Computed values

When Cu₃RhSr₂ [Fmmm] is calculated with r²SCAN, the states at the Fermi level per eV per atom of its element (Sr 4d) is 0.29, the states at the Fermi level per eV per atom of its element (Rh 4d) is 0.74 and the states at the Fermi level per eV per atom of its element (Cu 3d) is 0.13.
We ran r²SCAN on CrZn₇ [Fm-3m] and found that its states at the Fermi level per eV per atom of its element (Cr 3d) is 0.64 and its states at the Fermi level per eV per atom of its element (Zn 3d) is 0.007.
We ran r²SCAN on Al₃Ba₅Ga₂Ge [P-6m2] and found that its states at the Fermi level per eV per atom of its element (Ba 5d) is 0.19, its states at the Fermi level per eV per atom of its element (Ga 4s) is 0.018, its states at the Fermi level per eV per atom of its element (Ga 4p) is 0.28, its states at the Fermi level per eV per atom of its element (Al 3p) is 0.19, its states at the Fermi level per eV per atom of its element (Ge 4s) is 0.002 and its states at the Fermi level per eV per atom of its element (Ge 4p) is 0.38.
When MnNbRhSe₄ [Cm] is calculated with r²SCAN, the states at the Fermi level per eV per atom of its element (Mn 3d) is 0.13, the states at the Fermi level per eV per atom of its element (Rh 4d) is 0.39, the states at the Fermi level per eV per atom of its element (Nb 4d) is 0.68 and the states at the Fermi level per eV per atom of its element (Se 4p) is 0.13.
When Hf2MnCo [Fm-3m] is calculated with r²SCAN, the states at the Fermi level per eV per atom of its element (Hf 5d) is 0.23, the states at the Fermi level per eV per atom of its element (Mn 3d) is 0.47 and the states at the Fermi level per eV per atom of its element (Co 3d) is 0.17.
When Ga₅RhRu₄ [P4/mmm] is calculated with r²SCAN, the states at the Fermi level per eV per atom of its element (Ru 4d) is 1.43, the states at the Fermi level per eV per atom of its element (Rh 4d) is 0.40, the states at the Fermi level per eV per atom of its element (Ga 4s) is 0.017 and the states at the Fermi level per eV per atom of its element (Ga 4p) is 0.12.
When AlCaGa [P6₃mc] is calculated with r²SCAN, the states at the Fermi level per eV per atom of its element (Ca 3d) is 0.13, the states at the Fermi level per eV per atom of its element (Ga 4s) is 0.011, the states at the Fermi level per eV per atom of its element (Ga 4p) is 0.075 and the states at the Fermi level per eV per atom of its element (Al 3p) is 0.065.
When Bi₂O₆Zn [P4₂/mnm] is calculated with r²SCAN, the states at the Fermi level per eV per atom of its element (Bi 6s) is 0.001, the states at the Fermi level per eV per atom of its element (Bi 6p) is 0.001, the states at the Fermi level per eV per atom of its element (Zn 3d) is 0.049 and the states at the Fermi level per eV per atom of its element (O 2p) is 0.045.
We ran r²SCAN on InTl₄Y₅ [P4/mmm] and found that its states at the Fermi level per eV per atom of its element (Y 4d) is 0.87, its states at the Fermi level per eV per atom of its element (Tl 6s) is 0.060, its states at the Fermi level per eV per atom of its element (Tl 6p) is 0.27, its states at the Fermi level per eV per atom of its element (In 5s) is 0.049 and its states at the Fermi level per eV per atom of its element (In 5p) is 0.21.
We ran r²SCAN+rVV10 on SbSe [P-3m1] and found that its states at the Fermi level per eV per atom of its element (Sb 5s) is 0.004, its states at the Fermi level per eV per atom of its element (Sb 5p) is 0.040 and its states at the Fermi level per eV per atom of its element (Se 4p) is 0.012.
When AgRhSc₂ [P4/mmm] is calculated with r²SCAN, the states at the Fermi level per eV per atom of its element (Sc 3d) is 0.64, the states at the Fermi level per eV per atom of its element (Rh 4d) is 0.29 and the states at the Fermi level per eV per atom of its element (Ag 4d) is 0.083.
We ran r²SCAN on FeNiIr2 [I-4m2] and found that its states at the Fermi level per eV per atom of its element (Fe 3d) is 0.52, its states at the Fermi level per eV per atom of its element (Ni 3d) is 0.59 and its states at the Fermi level per eV per atom of its element (Ir 5d) is 0.85.
We ran r²SCAN on As₄Cu₂GeSn [I-4] and found that its states at the Fermi level per eV per atom of its element (As 4p) is 0.69.
When Al₃Hf₃IrPd₂ [P-62m] is calculated with r²SCAN, the states at the Fermi level per eV per atom of its element (Hf 5d) is 0.76, the states at the Fermi level per eV per atom of its element (Ir 5d) is 0.37, the states at the Fermi level per eV per atom of its element (Pd 4d) is 0.17 and the states at the Fermi level per eV per atom of its element (Al 3p) is 0.41.
We ran r²SCAN on TiCu2Zn [P4/mmm] and found that its states at the Fermi level per eV per atom of its element (Ti 3d) is 1.19, its states at the Fermi level per eV per atom of its element (Cu 3d) is 0.12 and its states at the Fermi level per eV per atom of its element (Zn 3d) is 0.009.
When Cu₂In₃Y [P6/mmm] is calculated with r²SCAN, the states at the Fermi level per eV per atom of its element (Y 4d) is 0.90, the states at the Fermi level per eV per atom of its element (Cu 3d) is 0.065, the states at the Fermi level per eV per atom of its element (In 5s) is 0.070 and the states at the Fermi level per eV per atom of its element (In 5p) is 0.18.
When Fe₃MnMo₂ [P6₃/mmc] is calculated with r²SCAN, the states at the Fermi level per eV per atom of its element (Mo 4d) is 0.88, the states at the Fermi level per eV per atom of its element (Mn 3d) is 0.57 and the states at the Fermi level per eV per atom of its element (Fe 3d) is 0.66.
When AlV₃Zn₃ [P6₃/m] is calculated with r²SCAN, the states at the Fermi level per eV per atom of its element (V 3d) is 1.06, the states at the Fermi level per eV per atom of its element (Zn 3d) is 0.010 and the states at the Fermi level per eV per atom of its element (Al 3p) is 0.20.
We ran r²SCAN on TmPd2Sn [Fm-3m] and found that its states at the Fermi level per eV per atom of its element (Tm 5d) is 0.48, its states at the Fermi level per eV per atom of its element (Pd 4d) is 0.26, its states at the Fermi level per eV per atom of its element (Sn 5s) is 0.032 and its states at the Fermi level per eV per atom of its element (Sn 5p) is 0.51.
We ran r²SCAN on BaRu2Si2 [I4/mmm] and found that its states at the Fermi level per eV per atom of its element (Ba 5d) is 0.31, its states at the Fermi level per eV per atom of its element (Ru 4d) is 0.41 and its states at the Fermi level per eV per atom of its element (Si 3p) is 0.19.
We ran r²SCAN on Sc2InGa2 [P4/mbm] and found that its states at the Fermi level per eV per atom of its element (Sc 3d) is 0.84, its states at the Fermi level per eV per atom of its element (In 5s) is 0.051, its states at the Fermi level per eV per atom of its element (In 5p) is 0.18, its states at the Fermi level per eV per atom of its element (Ga 4s) is 0.034 and its states at the Fermi level per eV per atom of its element (Ga 4p) is 0.32.
When Bi₂TaTi₄ [I4/mcm] is calculated with r²SCAN, the states at the Fermi level per eV per atom of its element (Ti 3d) is 0.99, the states at the Fermi level per eV per atom of its element (Ta 5d) is 0.22, the states at the Fermi level per eV per atom of its element (Bi 6s) is 0.007 and the states at the Fermi level per eV per atom of its element (Bi 6p) is 0.20.
When Ca₂GaRh₃Si₄ [P-4m2] is calculated with r²SCAN, the states at the Fermi level per eV per atom of its element (Ca 3d) is 0.38, the states at the Fermi level per eV per atom of its element (Rh 4d) is 0.59, the states at the Fermi level per eV per atom of its element (Ga 4s) is 0.036, the states at the Fermi level per eV per atom of its element (Ga 4p) is 0.18 and the states at the Fermi level per eV per atom of its element (Si 3p) is 0.46.
We ran r²SCAN on CaPd₃ [Pm-3m] and found that its states at the Fermi level per eV per atom of its element (Ca 3d) is 0.12 and its states at the Fermi level per eV per atom of its element (Pd 4d) is 0.80.